Compound, Space group, Case, Theory, Result
B2NP, P-4m2, -1.5% biaxial strain in the (110) plane, r2SCAN, cell parameter a 2.892 angstrom; lattice constant c 8.041 angstrom; D_calc 3.290 g/cm³; nearest-neighbor distance averaged over all atoms 1.737 angstrom; shortest B–X distance (X in the first shell) 1.662 angstrom; longest B–X distance (X = first-shell neighbor) 1.874 angstrom
V-Ru compound V3Ru, Immm, -, r2SCAN, cell parameter a 2.964 angstrom; b lattice parameter 4.185 angstrom; lattice constant c 8.486 angstrom; D_calc 8.008 g/cm³; nearest-neighbor distance averaged over all atoms 2.564 angstrom